First-principles data

According to DFT-r2SCAN, TaAu4 (I4/m) has a lattice parameter a of 6.399 Å, a c of 4.226 Å, a volumetric mass density of 18.60 g cm⁻³, an average nearest-neighbour interatomic distance of 2.836 Å and a Ta–neighbour distance averaged over the 12 closest atoms of 2.889 Å.

At the DFT-r2SCAN level, Cu₁₄ZnSn (Amm2) shows a lattice parameter a of 8.386 Å, a lattice constant b of 5.288 Å and a c of 8.847 Å.

At the DFT-r2SCAN level, a substitutional Al impurity at the Ge site (next to 3 Ge and 1 Sn) in Sn₇Ge₄Si₃ (Cm) (sublattice concentration 1/12) shows a lattice parameter a of 7.416 Å, a lattice constant b of 4.282 Å, a c of 24.97 Å, a ⟨dNN⟩ (dopant site, 4-fold coordination) of 2.598 Å and a relative change in volume per atom of -0.144 %.

At the DFT-r2SCAN level, Sr substituting for La in La3CSb (Pm-3m) (1 in 24) shows a lattice parameter a of 5.191 Å, a ⟨dNN⟩ (dopant site, 2-fold coordination) of 2.684 Å and a relative change in volume per atom of 0.272 %.

At the DFT-r2SCAN level, a substitutional Ni impurity at the Pt site in PtPd₆Au (P4/mmm) (sublattice concentration 1/4) shows a lattice parameter a of 3.943 Å, a c of 7.819 Å, a ⟨dNN⟩ (dopant site, 12-fold coordination) of 2.730 Å and a relative change in volume per atom of -0.478 %.

At the DFT-r2SCAN level, Co substituting for Ni (9-fold site) in Yb2Ni12As7 (P-6) (8.33% Co) shows a lattice parameter a of 9.313 Å, a c of 3.758 Å, a ⟨dNN⟩ (dopant site, 9-fold coordination) of 2.530 Å and a relative change in volume per atom of -0.345 %.

According to DFT-r2SCAN, a substitutional Al impurity at the Si site in Cd₄SiSe₆ (Cc) (sublattice concentration 1/4) has a lattice parameter a of 12.94 Å, a lattice constant b of 7.419 Å, a c of 13.03 Å, a ⟨dNN⟩ (dopant site, 4-fold coordination) of 2.363 Å and a relative change in volume per atom of 0.156 %.

At the DFT-r2SCAN level, Ru₇CuAl₆ (P4/mmm) shows a lattice parameter a of 2.976 Å and a c of 20.83 Å.

At the DFT-r2SCAN level, a substitutional Br impurity at the S site (site 1 of 2) in 4H-ZnS (sublattice concentration 1/16) shows a lattice parameter a of 3.846 Å, a c of 12.58 Å and a relative change in volume per atom of 2.929 %.

At the DFT-r2SCAN level, a substitutional Cd impurity at the In site (next to 4 Ag and 8 Ti) in Ti₄AgIn₃ (Fmmm) (sublattice concentration 1/12) shows a lattice parameter a of 5.875 Å, a lattice constant b of 5.877 Å, a c of 17.02 Å, a ⟨dNN⟩ (dopant site, 12-fold coordination) of 2.947 Å and a relative change in volume per atom of -0.200 %.

At the DFT-r2SCAN level, B substituting for Li in Li2O (Fm-3m) (1 in 32) shows a lattice parameter a of 4.650 Å, a ⟨dNN⟩ (dopant site, 4-fold coordination) of 1.989 Å and a relative change in volume per atom of 5.137 %.

According to DFT-r2SCAN, a substitutional In impurity at the Fe site in Fe₂Al₃Si (Fd3̄m) (sublattice concentration 1/8) has a lattice parameter a of 10.86 Å, a ⟨dNN⟩ (dopant site, 12-fold coordination) of 2.704 Å and a relative change in volume per atom of 5.593 %.

According to DFT-r2SCAN, a substitutional Pb impurity at the Ti site in Ti₂Nb₂C₃N (R3̄m) (sublattice concentration 1/8) has a lattice parameter a of 3.146 Å, a c of 30.69 Å, a ⟨dNN⟩ (dopant site, 6-fold coordination) of 2.340 Å and a relative change in volume per atom of 3.782 %.

According to DFT-r2SCAN, Sc₄Au₃Sn (C2/m) has a lattice parameter a of 8.346 Å, a lattice constant b of 4.812 Å, a c of 8.607 Å, a volumetric mass density of 9.034 g cm⁻³, an average nearest-neighbour interatomic distance of 2.873 Å and a Sn–neighbour distance averaged over the 14 closest atoms of 3.262 Å.

According to DFT-r2SCAN, Zr₃AlSe (Cmcm) has a lattice parameter a of 3.482 Å, a lattice constant b of 12.88 Å, a c of 9.592 Å, a volumetric mass density of 5.860 g cm⁻³, an average nearest-neighbour interatomic distance of 2.665 Å and an Al–neighbour distance averaged over the 10 closest atoms of 3.044 Å.

At the DFT-r2SCAN level, Li substituting for Cu (4-fold site) in Y2Cu2O5 (Pnma) (1 in 8) shows a lattice parameter a of 6.208 Å, a lattice constant b of 11.14 Å, a c of 7.118 Å, a ⟨dNN⟩ (dopant site, 4-fold coordination) of 1.983 Å and a relative change in volume per atom of -0.112 %.